Simulation summary

Compound	Symmetry	Method	Maximum n-type thermoelectric figure of merit at 900 K (κL scaled from 300 K)
Li1 Mo1 O2	P-1	derived from AMSET without the carriers' screening of phonons (r2SCAN's bands fitted to HSE06's, with spin-orbit coupling), and from the phonons' Boltzmann equation (r2SCAN)	0.26